PBEsol on HSE06 geometries run on zinc blende GaP (space group F-43m), Si–O defect pair (SiGa–OP), charge +1, spin 1/2, about Cs symmetry, nucleus: Ga with 4 P at 2.36 to 2.37 Å, 3.78 Å from the atom with the most spin, mean of 2 alike (remark: this charge is never the stable one; the isotropic part lacks core polarization) finished: A_iso(⁶⁹Ga) = 71.5 MHz, b(⁶⁹Ga) (axial hf term, A∥ = a + 2b) = 3.29 MHz
PBEsol + harmonic transition-state theory on rescaled r²SCAN geometries and vibrations run on Ti (space group P63/mmc), Cl migration by the interstitial mechanism, in the fastest direction, within the (001) plane, under 1 bar of Cl2, as if the solution stayed dilute and no compound formed (remark: not checked against measurements; beyond the dilute limit, so only a formal value) finished: log₁₀[Φ/(atoms m⁻¹ s⁻¹)] at 100 °C = 12.2, log₁₀[Φ/(atoms m⁻¹ s⁻¹)] at 400 °C = 14.5, log₁₀[Φ/(atoms m⁻¹ s⁻¹)] at 800 °C = 15.7